{"formula": "Pb₃Zn₄Te₇", "sg": "No. 8", "xc": "PBEsol", "computed band gap [eV]": 0.66}
{"formula": "Fe₂CoPt₃", "sg": "No. 10", "xc": "WC", "density of states within about 0.2 eV of the Fermi energy [states/eV per atom]": 0.879, "spin polarization P close to the Fermi level [%]": -56.43, "largest atomic spin magnetic moment [μ_B]": 3.009}
{"formula": "ordered K₀.₅Rb₂.₅AgBr₂", "sg": "No. 12", "case": "-2.25% [100] uniaxial strain, lateral dimensions fixed", "xc": "MACE-MPA-0 (machine-learned potential)", "E_strain [meV atom⁻¹]": 1.159, "uniaxial normal stress (compression negative) [GPa]": -0.388}
{"formula": "Cd4STe3", "sg": "R3m", "xc": "HSE06", "computed lowest direct band-gap energy E_dir [eV]": 1.097}
{"formula": "NbMoCr3C2", "sg": "Cm", "case": "+1% uniaxial strain along [001]", "xc": "HSE06", "cell volume per atom [Å³/atom]": 10.5}
{"formula": "KAlTe₂", "sg": "No. 84", "case": "(001) in-plane biaxial strain of +3%, no out-of-plane cell relaxation", "xc": "SOGGA", "electron effective mass m* [m_0]": 0.73}
{"formula": "CaGaF₅", "sg": "No. 71", "xc": "PBEsol+U", "electron effective mass m* [m_0]": 0.58}
{"formula": "ordered SnCdSe₀.₂₅S₀.₂₅Te₁.₅", "sg": "No. 2", "xc": "PBEsol", "cell volume per atom [Å³/atom]": 27.4}
{"formula": "KAgO2", "sg": "Pmmm", "case": "-3% biaxial strain in the (001) plane", "xc": "TASK", "electron effective mass m* [m_0]": 0.98}
{"formula": "C₂H₈ClN₅O", "sg": "No. 2", "case": "uniaxially strained by -3% along [001]", "xc": "r²SCAN+D3(BJ)", "E_strain [meV atom⁻¹]": 1.095, "uniaxial normal stress (compression negative) [GPa]": -1.151}
{"formula": "Mn₁₃Co₂", "sg": "No. 12", "case": "2.5 GPa", "xc": "PBEsol", "remark": "doubtful", "length of lattice vector a [angstrom]": 10.39, "b-axis lattice constant [angstrom]": 3.446, "unit-cell edge length c [angstrom]": 8.840, "crystallographic density D_x [g/cm3]": 8.905, "average nearest-neighbor distance [angstrom]": 2.406, "smallest first-neighbour distance of cobalt [angstrom]": 2.412}
{"formula": "Ge₂Te₂Se", "sg": "No. 36", "xc": "r²SCAN", "cell volume per atom [Å³/atom]": 26.8}
{"formula": "Pt4Co4Al", "sg": "I4/mmm", "xc": "r²SCAN", "polycrystalline P-wave velocity [km/s]": 4.784, "transverse elastic wave velocity in the polycrystal [km/s]": 2.512, "Debye temperature from elastic wave velocities [K]": 352.5}
{"formula": "Y₃Ga₂Al₂N₇", "sg": "No. 160", "xc": "PBEsol", "electron effective mass m* [m_0]": 0.31}
{"formula": "Co5Ni2Ge4", "sg": "P3m1", "xc": "MACE-MPA-0 (machine-learned potential)", "lowest Γ-point phonon frequency excluding acoustic modes (imaginary reported as negative) [cm⁻¹]": 69.48}
{"formula": "In₃Ga₃AsP₅", "sg": "No. 6", "xc": "PBEsol", "electron effective mass m* [m_0]": 0.08}